gamma′-TaCo₃, vanadium on the tantalum site, 1 out of 8 by r²SCAN+rVV10 => density of electronic states g(E) within roughly 0.4 eV on either side of the Fermi level 0.810 states/eV per atom
ZrSnS₃Te [P3m1], neutral lithium at an interstitial site, periodic cell with 24 atoms by rev-vdW-DF2 => density of electronic states g(E) within roughly 0.4 eV on either side of the Fermi level 0.267 states/eV per atom